Compound; Case; Method; Remark; Result
clean Ge(100)-p(2×2) with buckled dimers; "surface Ge atom (bonded to 3 Ge, and to I of the adsorbate; 0.5 Å below the adsorbate-free surface's top heavy atom; one of 2 alike) beside reacted SiH2I2 (split into H2ISi (on Ge) and I (on Ge)), surface coverage 0.78 nm⁻²"; PBEsol ΔSCF on r2SCAN+rVV10 geometries; "its lab check passed, but had no case like this; a 3p hole stands in for the 3d one; other products may be lower"; "BE(Ge 3d5/2) relative to E_vac of the surface prior to adsorption (single-line experimental calibration) 34.16 eV; Ge 3d5/2 chemical shift referenced to the substrate's own Ge 3d5/2 line 0.34 eV"
clean (110) surface of NiAl; "Ge atom (in GeH3; bonded to 3 H, and to 2 Ni of the surface) of reacted GeH4 (split into GeH3 (on Ni) and H (on Ni)), surface coverage 1.08 nm⁻²"; PBEsol ΔSCF on r2SCAN+rVV10 geometries; "its lab check passed, but had no case like this; a 3p hole stands in for the 3d one; other products may be lower"; binding energy Eb of the germanium 3d5/2 level with respect to the Fermi energy after calibration to one experimental line 29.53 eV
gaseous digermane (Ge2H6); "Ge atom (bonded to 3 H and Ge; one of 2 alike), isolated gas-phase molecule"; PBEsol ΔSCF on r2SCAN+rVV10 geometries; a 3p hole stands in for the 3d one; "Ge 3d5/2 core-electron binding energy (CEBE) relative to vacuum after calibration to a single measured line 36.38 eV; ΔBE(Ge 3d5/2) vs. gas-phase GeH4 (reference Ge bonded to 4 H) -0.47 eV"
dimerized (100) face of Si0.5Ge0.5, each dimer carrying OH on its silicon atom and H on its germanium atom, with the OH groups zigzagging from side to side along the row; "surface Ge atom (bonded to Si and 3 Ge; 2.7 Å below the surface's top heavy atom; one of 3 alike)"; PBEsol ΔSCF on r2SCAN+rVV10 geometries; "one random arrangement of the alloy; a 3p hole stands in for the 3d one"; "Ge 3d5/2 core-electron binding energy (CEBE) relative to vacuum after calibration to a single measured line 33.33 eV; Ge 3d5/2 chemical shift referenced to the substrate's own Ge 3d5/2 line -0.04 eV"
fluorinated rutile GeO2(110), with 5.6 terminal F and 5.6 bridging F per nm²; "surface Ge atom (bonded to F and 5 O; 1.7 Å below the surface's top heavy atom; one of 6 alike)"; PBEsol ΔSCF on r2SCAN+rVV10 geometries; "its lab check passed, but had no case like this; a 3p hole stands in for the 3d one"; "Ge 3d5/2 core-electron binding energy (CEBE) relative to vacuum after calibration to a single measured line 39.33 eV; Ge 3d5/2 chemical shift referenced to the substrate's own Ge 3d5/2 line -0.11 eV"
bare W(110); "Ge atom (in GeH; bonded to H, and to 4 W of the surface) of reacted GeH4 (split into GeH (on W) and 3 × H (on W)), coverage 0.88 per nm²"; RPBE ΔSCF on r2SCAN+rVV10 geometries; "its lab check passed, but had no case like this; a 3p hole stands in for the 3d one; other products may be lower"; binding energy Eb of the germanium 3d5/2 level with respect to the Fermi energy after calibration to one experimental line 28.64 eV